Compound  Space group  Case  Theory  Remark  Result
amorphous Ga-Zn oxide (Ga:Zn = 1:5)  -  Ga atom (bonded to 4 O at 1.82 to 1.92 Å), defect-free, quenched sample 7  HSE06 on r²SCAN geometries  such values missed their lab check; a learned potential made the glass  NQCC C_Q for Ga-71 29.6 MHz
individual Zr atom on a free-standing 1H-MoTe2 membrane with a single-atom Mo vacancy  -  initial adsorption site, periodic layer of 62 atoms per supercell  r²SCAN+rVV10  -  highest occupied level relative to vacuum on the atom side -4.21 eV; energy of the lowest unoccupied state referenced to the atom-side vacuum level -3.88 eV
zincite (zinc oxide)  -  point defect Re_Zn, charge +3, spin 1, about C3v symmetry, nucleus: Zn with 4 O at 1.95 to 2.09 Å, 3.46 Å from the atom with the most spin, mean of 3 alike  r²SCAN on HSE06 geometries  -  ⁶⁷Zn quadrupolar coupling constant C_Q 16.6 MHz; net spin within the atom's Voronoi cell 0.008 electrons
[Ce(C4H4O4)(H2O)8]⁺(aq)  -  capped square antiprismatic, doublet, ligand bound by 1 carboxyl O; ligand, in any protonation state: succinate  ωB97M-V/SMD//B3LYP-D4 with no outer waters  -  IAO charge on Ce 1.45 e; intrinsic atomic orbital charge on the succinate ligand -1.40 e; mean IAO partial charge on the H₂O ligands 0.12 e; charge of the most positive hydrogen atom in the intrinsic atomic orbital basis 0.427 e; Ce atomic spin density 1.01
scission of SiH3CH3* into CH3* and SiH3* on Si-terminated MoSi2 (112) in its tetragonal form, precovered with 4.0 PF3 per nm²  -  surface cell area 1.24 nm²  harmonic transition-state theory on RPBE//rev-vdW-DF2  the surface itself rearranges; the layer rearranges into a lower form than its reference; the layer has a lower arrangement that the search missed; counts from the reactant's rearranged layer; the top may be too high, as its layer is in a higher form than the reactant's; the search may have missed a lower arrangement of the layer; only an estimate, as no saddle converged; the reactant is unbound in this method, so this means little  log10 of the rate constant of the forward reaction in s⁻¹ at 200 °C -8.0; log10 of the rate constant of the forward reaction in s⁻¹ at 300 °C -4.6; log10 of the rate constant of the forward reaction in s⁻¹ at 400 °C -2.2
alpha-quartz SiO2  P3221  N on O's site next to Zr on Si's site, in its lowest form at each charge  hybrid DFT (HSE06)  depends on the cell's size; not checked against measurements  ΔE^f (q = +1, E_F = E_v, hydrostatic, ΔV/V_0 = -1.5%) 25 meV; ΔE^f (q = +1, E_F = E_v, hydrostatic, ΔV/V_0 = +1.5%) -10 meV; formation enthalpy change of the defect in charge state +1 with -2% equibiaxial strain in the (001) plane, Fermi energy at the valence-band edge 196 meV; formation enthalpy change of the defect in charge state +1 with +2% equibiaxial strain in the (001) plane, Fermi energy at the valence-band edge -114 meV; formation energy at -1% strain under [100] uniaxial stress relative to the unstrained crystal, charge state +1, energetically most favourable orientation, Fermi level at the valence band maximum -43 meV; formation energy at +1% strain under [100] uniaxial stress relative to the unstrained crystal, charge state +1, energetically most favourable orientation, Fermi level at the valence band maximum -100 meV
cubic Y2O3  Ia-3  Zn on Y's site, charge +1, spin 1, on the Y site with 6 O at a mean 2.28 Å, about C2 symmetry, nucleus: Y with 6 O at 2.24 to 2.33 Å, 2.26 Å from the atom with the most spin, mean of 2 alike  r²SCAN on HSE06 geometries  a lower, rearranged state exists  net spin within the atom's Voronoi cell -0.013 electrons
wurtzite AlN  P63mc  Sc on Al's site next to Y on Al's site, in its lowest form at each charge  hybrid DFT (HSE06)  not checked against measurements  defect relaxation volume in charge state -1 at E_F = E_VBM 22.1 Å3; relaxation volume ΔV_rel of the -1 charge state, Fermi energy at the conduction band edge 15.1 Å3; dΔE_f/dε for (001) in-plane biaxial strain (positive in tension), q = -1, ε_F = 0 at the VBM -573 meV/%; dE_f/dε for uniaxial stress ∥ [100] (ε > 0 in tension, q = -1, E_F = E_VBM, min. over orientations) -221 meV/%; max. dE_f/dε over orientations (uniaxial stress ∥ [100], tensile ε > 0, q = -1, E_F = E_VBM) -189 meV/%
H interstitial in amorphous In-Ga-Sn-Zn-O with atomic ratio In:Ga:Sn:Zn = 2:1:1:2  -  total charge -1, r(H–Ga)₁ = 1.62 Å, r(H–Ga)₂ = 1.67 Å, r(H···O) = 2.36 Å to the nearest O  DFT (r2SCAN)  a learned potential made the glass; this method's wavenumbers just missed their lab check  wavenumber of the stiffest harmonic H mode 1950 cm-1; H Bader charge -0.45 e
(001) facet of monoclinic HfO2 hydroxylated to 7.6 bridging OH sites per nm²  -  band of the antisymmetric Hf-O stretch of OH bonded to two Hf (mixed with the bend of OH bonded to two Hf; symmetric Hf-O stretch of OH bonded to two Hf; 3 modes per cell) at the reacting site before the step O-H* + MoO2Cl2 → O-MoO2Cl* + HCl, cell area 1.1 nm²  rev-vdW-DF2  not checked against measurements; less sure, as it couples to atoms that were held  integrated IR absorption intensity per cell, polarised along the surface normal 16 km/mol
bilayer of α-In2Se3-type In2S3 (fourfold side up) on α-In2Se3-type In2S3 (fourfold side down) with its upper layer shifted 5/12 of the cell's long diagonal from AbBcA AcBbA stacking  -  under a vertical pressure of 1 GPa, sites lettered from the bottom, anions in capitals, AbBcA BaCcB is at 1/3  r²SCAN+rVV10  not checked against measurements; a layer's own planes slip at some shifts, so it may keep its form only by symmetry  energy (enthalpy) relative to AbBcA BaCcB stacking 14.99 meV per unit cell; distance from the top atomic plane of the lower layer to the bottom atomic plane of the upper layer 2.871 Å; dipole potential step (upper vacuum relative to lower vacuum) 18.3 mV
p(2×2) buckled-dimer reconstruction of clean Si(100)  -  band of the symmetric C-H stretch of CH3 bonded to N (5 modes per cell) at the reacting site after the step HfCp(NMe2)3 → Hf(C5H5)(NMe2)2* + NMe2*, cell area 1.2 nm²  r²SCAN+rVV10  not checked against measurements; the product may have lower forms  integrated IR absorption intensity per cell, polarised along the surface normal 83 km/mol
aqueous cleavage of the Si-O bond of Si-OH at a bridgehead of the cage Si(OSiH2O)3SiH (a cluster model of SiO2) by OH⁻  -  plus 3 explicit H2O, etchant conc. 1 M, proceeding associatively  r²SCAN-D4/SMD//B3LYP-D4  this method missed its lab check  ΔG(separated reactants → reactant complex) at 25 °C -19.2 kJ mol⁻¹; G_rel of the Si–O bond-forming, H-transfer transition state TS1 (25 °C, zero at separated reactants) 43.5 kJ mol⁻¹; G_rel of the intermediate (adduct, 25 °C, separated reactants as reference) 2.7 kJ mol⁻¹; G(TS2) − G(separated reactants) for the Si–O bond-breaking step at 25 °C 46.5 kJ mol⁻¹; relative Gibbs energy of the post-reaction complex (25 °C, separated reactants as zero) -19.9 kJ mol⁻¹
near-surface N migration away from the bulk at stepped Rh(211)  -  1.4 N/nm², subsurface (≤ 2.15 Å deep) → surface, most stable site of each  rev-vdW-DF2  this method missed its lab check  overall activation energy (no ZPE) 0.20 eV; zero-point energy correction to the barrier -0.03 eV; rate prefactor ν at 300 °C 7.9e+12 s⁻¹
cubic NiAl (nickel monoaluminide)  Pm-3m  (110)[1-10] shear loading, all other σ_ij = 0  DFT (r2SCAN)  -  stored elastic energy under 21% shear deformation 54.2 meV per atom; stored elastic energy under 24.5% shear deformation 71.2 meV per atom; stored elastic energy under 28% shear deformation 90.2 meV per atom; stored elastic energy under 31.5% shear deformation 111.9 meV per atom; stored elastic energy under 35% shear deformation 136.4 meV per atom; stored elastic energy under 38.5% shear deformation 166.0 meV per atom
amorphous In-Ga oxide (In:Ga = 1:1)  -  Ga atom (bonded to 5 O; 3.69 Å from the defect) at an O vacancy holding one H (charge +1; as H on metal; the missing O was bonded to 3 Ga; nearest metals Ga at 1.7 Å, Ga at 2.0 Å, Ga at 2.3 Å, Ga at 3.3 Å and In at 3.5 Å)  LAK on r²SCAN geometries  such values missed their lab check; a learned potential made the glass  NQCC C_Q for Ga-71 -24.5 MHz
CuAu-ordered GaAlAs2  P-4m2  Nb on Al's site, an ordered alloy  hybrid DFT (HSE06)  -  zero-phonon line for electron capture in charge state +1 1.33 eV; relaxation energy for electron capture in charge state +1 0.12 eV; mean energy of the phonons coupled to electron capture by a center of charge +1 31 meV; lower bound on the electron–phonon coupling strength (Huang–Rhys S) for electron capture at defect charge +1 4.0; classical barrier for electron capture by multiphonon emission at a center of charge +1 2.95 eV; photoluminescence peak energy for radiative recombination of a conduction-band electron with the defect in charge state +1 1.20 eV
activated complex in the gas-phase protolytic reaction between Ta(OH)3I2 and H2O that yields Ta(OH)4I and HI  -  singlet PES, step 1/2  ωB97X-D3(BJ)  -  distance between the H and I atoms that become bonded in the reaction 2.27 Å; MBO of the H–I bond that forms in the reaction 0.24
Ni2Al3  P-3m1  free-standing 0.42 nm diameter [0001] nanowire, 5 atoms per repeat, as Al3Ni2  DFT (r2SCAN)  magnetic here, unlike the bulk, perhaps spuriously; another spin state competes  N(E_F) 0.584 states/(eV atom)
Zn2SnO4  P4122  In on Sn's site  DD-RSH-CAM  this method missed its lab check  lowest charge state that is stable -1 e
cubic ordered Ga0.75Al0.25P  P-43m  point defect Fe_Al, alloy with an ordered atomic arrangement  r²SCAN with HSE06 band edges  this method missed its lab check on levels  zero-phonon line for electron capture in charge state 0 1.21 eV; relaxation energy for electron capture in charge state 0 0.11 eV; full width at half maximum of the emission band at room temperature for electron capture at charge 0 0.18 eV
RhSi  Pnma  randomly placed N atoms on Rh sites, 6.0 per 100 lattice sites, or 12% of the Rh sites  r²SCAN on PBEsol geometries  many defects may have changed form on relaxing  N(E_F) 0.29 states/(eV atom)
anatase TiO2  I41/amd  Co on Ti's site, net spin 2 μB at charge +1 and 1 μB at charge 0  hybrid DFT (HSE06)  the same atoms are lower as another defect; the carrier changes its orbital on the way; from an extrapolated curve; such barriers missed their lab check, and real ones can be far lower  classical barrier for electron capture at charge state +1 (configuration-coordinate diagram) 0.47 eV; Marcus barrier for electron capture in charge state +1 0.58 eV
monoclinic ZrO2  P21/c  La on Zr's site next to Nb on Zr's site, charge -1, spin 1/2, about C1 symmetry, nucleus: O with 3 Zr at 2.08 to 2.35 Å, 1 Nb at 2.25 Å and 1 O at 2.39 Å, 2.25 Å from the atom with the most spin  DD-PBE0 on HSE06 geometries  the sign means little, as η is near 1  ¹⁷O NQCC -1.29 MHz